Compound & Space group & Theory & Result \\
\hline
Y6GeAs2Se3 & No. 12 & r2SCAN & Vzz(Ge) 0.69 ×10²¹ V/m²; asymmetry parameter of the electric field gradient at Ge 0.56; Ge NQCC (absolute value) 3.29 MHz; frequency of the uppermost Ge NQR line 0.535 MHz; Vzz(As) 1.29 ×10²¹ V/m²; asymmetry parameter of the electric field gradient at As 0.23 \\
ZrBa4O6 & No. 167 & r2SCAN & Vzz(Zr) -0.172 ×10²¹ V/m²; asymmetry parameter of the electric field gradient at Zr 0.00; Zr NQCC (absolute value) 0.731 MHz; frequency of the uppermost Zr NQR line 0.219 MHz; Vzz(O) 1.06 ×10²¹ V/m²; asymmetry parameter of the electric field gradient at O 0.79 \\
CuYbRaS3 & No. 63 & r2SCAN & Vzz(Ra) 10.4 ×10²¹ V/m²; asymmetry parameter of the electric field gradient at Ra 0.62; Vzz(Cu) -1.19 ×10²¹ V/m²; asymmetry parameter of the electric field gradient at Cu 0.70; Cu NQCC (absolute value) 6.32 MHz; frequency of the uppermost Cu NQR line 3.41 MHz \\
Sn2La8Si & No. 12 & r2SCAN & Vzz(Sn) -5.79 ×10²¹ V/m²; asymmetry parameter of the electric field gradient at Sn 0.71; Vzz(Si) 0.91 ×10²¹ V/m²; asymmetry parameter of the electric field gradient at Si 0.17 \\